First-principles data

Q: What does r2SCAN give for orthorhombic AlYN2 (space group No. 43)?
A: The mass density is 4.71 g/cm^3 and the crystal binding energy relative to isolated atoms is 5.86 eV/atom.

Q: What does r2SCAN give for hexagonal Zn3Cu2Zr (space group No. 191)?
A: The mass density is 7.91 g/cm^3, the crystal binding energy relative to isolated atoms is 3.22 eV/atom and the N(EF) is 0.305 per eV per atom.

Q: What does r2SCAN give for ZrCu4Cd (space group F-43m)?
A: The mass density is 8.86 g/cm^3, the signed distance to the hull of all other phases (positive above) is -31 meV atom⁻¹, the crystal binding energy relative to isolated atoms is 3.89 eV/atom and the N(EF) is 0.15 per eV per atom.

Q: What does r2SCAN+rVV10 give for triclinic KSbF5 (space group No. 1)?
A: The mass density is 3.75 g/cm^3 and the crystal binding energy relative to isolated atoms is 3.91 eV/atom.

Q: What does r2SCAN give for tetragonal U8HgSr7Ba16O48 (space group No. 139)?
A: The mass density is 6.68 g/cm^3, the signed distance to the hull of all other phases (positive above) is 74 meV atom⁻¹ and the crystal binding energy relative to isolated atoms is 6.02 eV/atom.

Task: estimate the r2SCAN result for Be3Ga2Si6O18 (space group C2).
Answer: mass density 3.04 g/cm^3, signed distance to the hull of all other phases (positive above) 64 meV atom⁻¹ and crystal binding energy relative to isolated atoms 6.11 eV/atom

Task: estimate the r2SCAN+U result for tetragonal Mo9CoNa20O40 (space group No. 82).
Answer: mass density 3.63 g/cm^3 and signed distance to the hull of all other phases (positive above) 33 meV atom⁻¹

Task: estimate the r2SCAN result for Mg3Al14O24 (space group P-3m1).
Answer: mass density 3.61 g/cm^3, signed distance to the hull of all other phases (positive above) 38 meV atom⁻¹ and crystal binding energy relative to isolated atoms 6.26 eV/atom

Q: What does r2SCAN+U+rVV10 give for triclinic Cu(HSO4)2 (cupric bisulfate) (space group No. 2)?
A: The mass density is 3.10 g/cm^3 and the signed distance to the hull of all other phases (positive above) is 13 meV atom⁻¹.

Task: estimate the r2SCAN result for orthorhombic MgSc2Se4 (magnesium scandium selenide) (space group No. 63).
Answer: mass density 4.50 g/cm^3, signed distance to the hull of all other phases (positive above) 88 meV atom⁻¹ and crystal binding energy relative to isolated atoms 4.59 eV/atom

Q: What does r2SCAN give for trigonal Zr2Ag3O6 (space group No. 162)?
A: The mass density is 5.24 g/cm^3, the crystal binding energy relative to isolated atoms is 5.34 eV/atom and the N(EF) is 0.406 per eV per atom.

Q: What does r2SCAN+rVV10 give for Rb5Gd2Sc3O10 (space group P2/c)?
A: The mass density is 5.50 g/cm^3, the signed distance to the hull of all other phases (positive above) is 21 meV atom⁻¹ and the crystal binding energy relative to isolated atoms is 5.65 eV/atom.

Q: What does r2SCAN give for orthorhombic BiNbO4 (bismuth orthoniobate) (space group No. 36)?
A: The mass density is 7.28 g/cm^3, the signed distance to the hull of all other phases (positive above) is 25 meV atom⁻¹ and the crystal binding energy relative to isolated atoms is 5.63 eV/atom.
In experiments on BiNbO4 (phase not stated), the density is 7.297 g/cm³ (from XRD lattice parameters).

Q: What does PBEsol give for triclinic Ni2Cu12SiTe12 (space group No. 1)?
A: The mass density is 7.09 g/cm^3, the signed distance to the hull of all other phases (positive above) is 125 meV atom⁻¹ and the N(EF) is 0.53 per eV per atom.

Q: What does r2SCAN give for hexagonal V4Cr2N7 (space group No. 187)?
A: The mass density is 6.26 g/cm^3, the signed distance to the hull of all other phases (positive above) is 116 meV atom⁻¹, the crystal binding energy relative to isolated atoms is 5.54 eV/atom and the N(EF) is 0.15 per eV per atom.

Q: What does r2SCAN+D4 give for rhombohedral Bi2Sc3Br2 (space group No. 166)?
A: The mass density is 6.13 g/cm^3, the signed distance to the hull of all other phases (positive above) is 41 meV atom⁻¹ and the N(EF) is 0.38 per eV per atom.

Q: What does r2SCAN give for triclinic Bi7TbLa7IO32 (space group No. 1)?
A: The mass density is 7.62 g/cm^3 and the signed distance to the hull of all other phases (positive above) is 44 meV atom⁻¹.

Task: estimate the r2SCAN result for ZrFe4Si2 (space group Pnnm).
Answer: mass density 6.55 g/cm^3, signed distance to the hull of all other phases (positive above) 17 meV atom⁻¹, crystal binding energy relative to isolated atoms 5.22 eV/atom and N(EF) 0.53 per eV per atom
Experimentally, ZrFe4Si2 (P42/mnm) has a density of 6.63 g/cm³.

Task: estimate the r2SCAN result for monoclinic Cu5Ba2Si2 (space group No. 12).
Answer: mass density 5.57 g/cm^3, crystal binding energy relative to isolated atoms 3.88 eV/atom and N(EF) 0.204 per eV per atom

Task: estimate the r2SCAN+rVV10 result for rhombohedral Ba3Ge2H2O6 (space group No. 166).
Answer: mass density 5.25 g/cm^3, signed distance to the hull of all other phases (positive above) 73 meV atom⁻¹ and crystal binding energy relative to isolated atoms 5.00 eV/atom

Task: estimate the r2SCAN result for tetragonal CuLi2GeS4 (space group No. 121).
Answer: mass density 2.97 g/cm^3, signed distance to the hull of all other phases (positive above) 76 meV atom⁻¹ and crystal binding energy relative to isolated atoms 3.62 eV/atom

Task: estimate the r2SCAN+U result for rhombohedral Ti6Fe6Zn11O32 (space group No. 166).
Answer: mass density 5.14 g/cm^3 and signed distance to the hull of all other phases (positive above) 24 meV atom⁻¹

Q: What does r2SCAN give for monoclinic TaCoSr2O6 (space group No. 8)?
A: The mass density is 6.83 g/cm^3, the signed distance to the hull of all other phases (positive above) is 32 meV atom⁻¹ and the crystal binding energy relative to isolated atoms is 6.13 eV/atom.

Task: estimate the r2SCAN+rVV10 result for rhombohedral Cd3HgSe8 (space group No. 148).
Answer: mass density 6.58 g/cm^3, signed distance to the hull of all other phases (positive above) 40 meV atom⁻¹ and crystal binding energy relative to isolated atoms 2.56 eV/atom